Computed values

| formula | case | method | remark | result |
|---|---|---|---|---|
| gaseous MeOCH2CH2OMe | name: 1,2-dimethoxyethane | G0W0@ωB97X-D3(BJ)//ωB97X-D3(BJ) | - | binding energy of occupied level 7 (counted from the highest, with levels of like energy grouped) 14.8 eV; binding energy of occupied level 8 (counted from the highest, with levels of like energy grouped) 15.2 eV; binding energy of occupied level 9 (counted from the highest, with levels of like energy grouped) 15.7 eV; binding energy of occupied level 10 (counted from the highest, with levels of like energy grouped) 16.0 eV; binding energy of occupied level 11 (counted from the highest, with levels of like energy grouped) 16.4 eV; binding energy of occupied level 12 (counted from the highest, with levels of like energy grouped) 17.0 eV |
| gaseous BCl2(AsH3) | name: (arsine)dichloroboron | G0W0@ωB97X-D3(BJ)//ωB97X-D3(BJ) | not checked against measurements | binding energy of occupied level 7 (counted from the highest, with levels of like energy grouped) 13.7 eV; binding energy of occupied level 8 (counted from the highest, with levels of like energy grouped) 13.9 eV; binding energy of occupied level 9 (counted from the highest, with levels of like energy grouped) 14.3 eV; binding energy of occupied level 10 (counted from the highest, with levels of like energy grouped) 14.7 eV; binding energy of occupied level 11 (counted from the highest, with levels of like energy grouped) 15.1 eV; binding energy of occupied level 12 (counted from the highest, with levels of like energy grouped) 16.3 eV |
| gaseous ZrCl3(OPh) | name: trichloro(phenoxo)zirconium | G0W0@ωB97X-D3(BJ)//ωB97X-D3(BJ) | not checked against measurements | binding energy of occupied level 7 (counted from the highest, with levels of like energy grouped) 12.4 eV; binding energy of occupied level 8 (counted from the highest, with levels of like energy grouped) 12.7 eV; binding energy of occupied level 9 (counted from the highest, with levels of like energy grouped) 13.0 eV; binding energy of occupied level 10 (counted from the highest, with levels of like energy grouped) 13.2 eV; binding energy of occupied level 11 (counted from the highest, with levels of like energy grouped) 13.3 eV; binding energy of occupied level 12 (counted from the highest, with levels of like energy grouped) 13.4 eV |
| gaseous CMe | name: methylcarbon | G0W0@ωB97X-D3(BJ)//ωB97X-D3(BJ) | not checked against measurements | binding energy of occupied level 7 (counted from the highest, with levels of like energy grouped) 18.8 eV; binding energy of occupied level 8 (counted from the highest, with levels of like energy grouped) 25.3 eV |
| gaseous Pb(OH) | name: hydroxolead | G0W0@ωB97X-D3(BJ)//ωB97X-D3(BJ) | not checked against measurements | binding energy of occupied level 7 (counted from the highest, with levels of like energy grouped) 16.3 eV; binding energy of occupied level 8 (counted from the highest, with levels of like energy grouped) 16.7 eV; binding energy of occupied level 9 (counted from the highest, with levels of like energy grouped) 29.1 eV |
| gaseous Si(OMe)3(acac) | name: (acetylacetonato)trimethoxysilane | G0W0@ωB97X-D3(BJ)//ωB97X-D3(BJ) | - | binding energy of occupied level 7 (counted from the highest, with levels of like energy grouped) 11.2 eV; binding energy of occupied level 8 (counted from the highest, with levels of like energy grouped) 12.5 eV; binding energy of occupied level 9 (counted from the highest, with levels of like energy grouped) 12.9 eV; binding energy of occupied level 10 (counted from the highest, with levels of like energy grouped) 13.6 eV; binding energy of occupied level 11 (counted from the highest, with levels of like energy grouped) 14.1 eV; binding energy of occupied level 12 (counted from the highest, with levels of like energy grouped) 14.4 eV |
| gaseous CH3OO | name: methylperoxyl radical | G0W0@ωB97X-D3(BJ)//ωB97X-D3(BJ) | not checked against measurements | binding energy of occupied level 7 (counted from the highest, with levels of like energy grouped) 15.0 eV; binding energy of occupied level 8 (counted from the highest, with levels of like energy grouped) 17.0 eV; binding energy of occupied level 9 (counted from the highest, with levels of like energy grouped) 17.4 eV; binding energy of occupied level 10 (counted from the highest, with levels of like energy grouped) 17.5 eV; binding energy of occupied level 11 (counted from the highest, with levels of like energy grouped) 17.9 eV; binding energy of occupied level 12 (counted from the highest, with levels of like energy grouped) 18.0 eV |
| gaseous W(CO)4(SMe2) | name: tetracarbonyl(dimethyl sulfide)tungsten | G0W0@ωB97X-D3(BJ)//ωB97X-D3(BJ) | not checked against measurements | binding energy of occupied level 7 (counted from the highest, with levels of like energy grouped) 13.8 eV; binding energy of occupied level 8 (counted from the highest, with levels of like energy grouped) 13.9 eV; binding energy of occupied level 9 (counted from the highest, with levels of like energy grouped) 14.2 eV; binding energy of occupied level 10 (counted from the highest, with levels of like energy grouped) 14.6 eV; binding energy of occupied level 11 (counted from the highest, with levels of like energy grouped) 15.2 eV; binding energy of occupied level 12 (counted from the highest, with levels of like energy grouped) 15.3 eV |
| gaseous AsOF2 | name: difluorooxoarsenic | G0W0@ωB97X-D3(BJ)//ωB97X-D3(BJ) | not checked against measurements | binding energy of occupied level 7 (counted from the highest, with levels of like energy grouped) 15.7 eV; binding energy of occupied level 8 (counted from the highest, with levels of like energy grouped) 16.1 eV; binding energy of occupied level 9 (counted from the highest, with levels of like energy grouped) 17.1 eV; binding energy of occupied level 10 (counted from the highest, with levels of like energy grouped) 17.3 eV; binding energy of occupied level 11 (counted from the highest, with levels of like energy grouped) 18.0 eV; binding energy of occupied level 12 (counted from the highest, with levels of like energy grouped) 21.3 eV |
| gaseous Hf(NMe2)(OH) | name: (dimethylamido)(hydroxo)hafnium | G0W0@ωB97X-D3(BJ)//ωB97X-D3(BJ) | not checked against measurements | binding energy of occupied level 7 (counted from the highest, with levels of like energy grouped) 15.3 eV; binding energy of occupied level 8 (counted from the highest, with levels of like energy grouped) 15.7 eV; binding energy of occupied level 9 (counted from the highest, with levels of like energy grouped) 15.9 eV; binding energy of occupied level 10 (counted from the highest, with levels of like energy grouped) 16.9 eV; binding energy of occupied level 11 (counted from the highest, with levels of like energy grouped) 20.2 eV; binding energy of occupied level 12 (counted from the highest, with levels of like energy grouped) 23.1 eV |
| gaseous PH2(SiH3) | name: (silyl)phosphine | G0W0@ωB97X-D3(BJ)//ωB97X-D3(BJ) | not checked against measurements | binding energy of occupied level 7 (counted from the highest, with levels of like energy grouped) 20.8 eV |
| gaseous SeF4 | name: selenium tetrafluoride | G0W0@ωB97X-D3(BJ)//ωB97X-D3(BJ) | - | binding energy of occupied level 7 (counted from the highest, with levels of like energy grouped) 19.6 eV |
| gaseous MnCp2 | name: bis(cyclopentadienyl)manganese | G0W0@ωB97X-D3(BJ)//ωB97X-D3(BJ) | not checked against measurements; a ground state's spin is unsure | binding energy of occupied level 7 (counted from the highest, with levels of like energy grouped) 12.4 eV; binding energy of occupied level 8 (counted from the highest, with levels of like energy grouped) 13.0 eV; binding energy of occupied level 9 (counted from the highest, with levels of like energy grouped) 13.7 eV; binding energy of occupied level 10 (counted from the highest, with levels of like energy grouped) 13.7 eV; binding energy of occupied level 11 (counted from the highest, with levels of like energy grouped) 17.4 eV; binding energy of occupied level 12 (counted from the highest, with levels of like energy grouped) 17.9 eV |
| gaseous InI2 | name: indium diiodide | G0W0@ωB97X-D3(BJ)//ωB97X-D3(BJ) | not checked against measurements | binding energy of occupied level 7 (counted from the highest, with levels of like energy grouped) 11.1 eV; binding energy of occupied level 8 (counted from the highest, with levels of like energy grouped) 13.1 eV; binding energy of occupied level 9 (counted from the highest, with levels of like energy grouped) 13.7 eV; binding energy of occupied level 10 (counted from the highest, with levels of like energy grouped) 20.8 eV; binding energy of occupied level 11 (counted from the highest, with levels of like energy grouped) 21.1 eV; binding energy of occupied level 12 (counted from the highest, with levels of like energy grouped) 25.5 eV |
| gaseous ClO | name: chlorine monoxide | G0W0@ωB97X-D3(BJ)//ωB97X-D3(BJ) | not checked against measurements | binding energy of occupied level 7 (counted from the highest, with levels of like energy grouped) 16.6 eV; binding energy of occupied level 8 (counted from the highest, with levels of like energy grouped) 17.1 eV; binding energy of occupied level 9 (counted from the highest, with levels of like energy grouped) 24.3 eV; binding energy of occupied level 10 (counted from the highest, with levels of like energy grouped) 25.3 eV; binding energy of occupied level 11 (counted from the highest, with levels of like energy grouped) 32.9 eV; binding energy of occupied level 12 (counted from the highest, with levels of like energy grouped) 34.1 eV |
| gaseous RuOCl2 | name: dichlorooxoruthenium | G0W0@ωB97X-D3(BJ)//ωB97X-D3(BJ) | not checked against measurements; a ground state's spin is unsure | binding energy of occupied level 7 (counted from the highest, with levels of like energy grouped) 14.0 eV; binding energy of occupied level 8 (counted from the highest, with levels of like energy grouped) 15.9 eV; binding energy of occupied level 9 (counted from the highest, with levels of like energy grouped) 16.3 eV; binding energy of occupied level 10 (counted from the highest, with levels of like energy grouped) 16.6 eV; binding energy of occupied level 11 (counted from the highest, with levels of like energy grouped) 25.1 eV; binding energy of occupied level 12 (counted from the highest, with levels of like energy grouped) 30.6 eV |